DFT results

* SiO₂(101) surface (α-cristobalite) bearing 4.9 OH/nm² as single silanols, reaction O-GaEt2* + NH3 → O-GaEt(NH2)* + C2H6 (co-reactant's ligand exchange; following O-H* + GaEt3 → O-GaEt2* + C2H6; the grafted Ga is bonded to one O and one OH of the surface), surface supercell of 1.63 nm²: transition-state theory on r²SCAN+rVV10 (remark: this method missed its lab check on barriers) decadic logarithm of the rate per available site in 1/s, from the gas phase over the barrier, at 1 Torr and 200 °C 0.3, decadic logarithm of the rate per available site in 1/s, from the gas phase over the barrier, at 1 Torr and 300 °C 0.6, decadic logarithm of the rate per available site in 1/s, from the gas phase over the barrier, at 1 Torr and 400 °C 0.8, log10(k/s⁻¹) from the adsorbed state at 100 °C -2.1, log10(k/s⁻¹) from the adsorbed state at 200 °C 0.8, log10(k/s⁻¹) from the adsorbed state at 300 °C 2.8
* Si(111), with one OH on each top Si atom, etch step (*Si)3Si(OH) + HF(g) → (*Si)3SiF + H2O(g) (HF replacing OH), cell area 1.15 nm²: transition-state theory on ωB97M-V//r²SCAN+rVV10 with a CCSD(T) cluster correction (remark: r2SCAN+rVV10 missed its lab check on barriers) log10 of the rate in s⁻¹ at which a free site reacts over the barrier with the gas at 1 Torr, 25 °C -3.7, log10 of the rate in s⁻¹ at which a free site reacts over the barrier with the gas at 1 Torr, 250 °C -1.4, log10 of the rate in s⁻¹ at which a free site reacts over the barrier with the gas at 1 Torr, 600 °C -0.1, log10(k/s⁻¹) from the adsorbed state at 25 °C -3.6, log10(k/s⁻¹) from the adsorbed state at 250 °C 3.3, log10(k/s⁻¹) from the adsorbed state at 600 °C 6.9